HSE06 run on HZO (space group P21, #4), Rh_{Hf}, alloy with an ordered atomic arrangement finished: nearest-neighbour distance d_NN of Rh (neighbour: O), charge -1 = 2.00 Å, off-centre displacement of the Rh atom at charge -1 = 0.35 Å, nearest-neighbour distance d_NN of Rh (neighbour: O), charge -2 = 2.07 Å, off-centre displacement of the Rh atom at charge -2 = 0.33 Å, nearest-neighbour distance d_NN of Rh (neighbour: O), charge -3 = 2.00 Å, off-centre displacement of the Rh atom at charge -3 = 0.96 Å